| compound | space group | case | functional | remark | result |
|---|---|---|---|---|---|
| clean m-ZrO2(-111) | - | Si atom (in C3H9OSi; bonded to O and 3 C) of reacted SiMe3(OH) (split into C3H9OSi (on Zr) and H (on O)), coverage 0.75 per nm² | r2SCAN+rVV10 | other products may be lower | bond length Si-O 1.64 Å; shortest bond length Si-C 1.86 Å; longest bond length Si-C 1.88 Å; height above the adsorbate-free surface's top heavy atom 2.1 Å |
| rutile GeO2 | P42/mnm | Si on Ge's site next to a vacancy of O, charge +2, C2v symmetry | PBEsol at r2SCAN's lattice | - | bond length Si-O (the shortest at the defect) 1.667 Å |
| Si(100)-(2×1), with one OH and one H on each dimer, and every OH on the same side of the row | - | Si atom (in a molecule with no bond to the surface; bonded to O and 3 C) of intact adsorbed SiMe3(OEt), coverage 0.85 per nm² | r2SCAN+rVV10 | the surface is metastable, as it has a lower form | bond length Si-O 1.69 Å; shortest bond length Si-C 1.85 Å; longest bond length Si-C 1.86 Å; height above the adsorbate-free surface's top heavy atom 2.8 Å |